Computed values

1. YCa7F16 (space group Fm-3m): PBE0 net magnetic moment 0.00 μB per atom
2. VSbO5 (space group C2/c): r²SCANh net magnetic moment 0.00 μB per atom
3. Ti16Sn3WO40 (space group P1): DFT (r2SCAN) (remark: the magnetic order is undecided) net magnetic moment 0.03 μB per atom
4. rock-salt RbI (space group Fm-3m): DFT (r2SCAN) net magnetic moment 0.00 μB per atom
5. Cu3MnI6O18 (space group P-1): DFT (r2SCAN) (remark: the magnetic order is undecided) net magnetic moment 0.14 μB per atom
6. AlGdF6 (space group Fm-3m): DFT (r2SCAN) (remark: the magnetic order is undecided) net magnetic moment 0.88 μB per atom
7. AgCu2AsTe4 (space group I-42m): r²SCAN+rVV10 net magnetic moment 0.00 μB per atom
8. ZnIn2SnO6 (space group R3): DFT (r2SCAN) net magnetic moment 0.00 μB per atom
9. ReNb7Ba8O28 (space group Cm): DFT (r2SCAN) (remark: the magnetic order is undecided) net magnetic moment 0.05 μB per atom
10. GaPSe4 (space group P-42c): optB86b-vdW net magnetic moment 0.00 μB per atom
11. HfF (space group Fm-3m): DFT (r2SCAN) net magnetic moment 0.00 μB per atom
12. LaRuSi2 (space group P21/m): DFT (r2SCAN) net magnetic moment 0.00 μB per atom
13. CdHg3Mg8S12 (space group P1): r²SCANh net magnetic moment 0.00 μB per atom
14. NbIn17Se27 (space group P1): DFT (r2SCAN) net magnetic moment 0.00 μB per atom
15. Hf5K4O12 (space group P-3m1): r²SCAN+rVV10 net magnetic moment 0.00 μB per atom
16. Sr-gehlenite (Al2Sr2SiO7) (space group P-42_1m): r²SCAN+rVV10 net magnetic moment 0.00 μB per atom